rigid-ion Morse (force field) run on SnGeSi2O8 in No. 10, -2.4% biaxial strain in the (001) plane finished: volume per atom = 9.2 Å³ per atom
GFN1-xTB (tight binding) run on indium aluminum phosphide (InAl2P3) in No. 36, -0.75% biaxial strain in the (001) plane finished: volume per atom = 22.7 Å³ per atom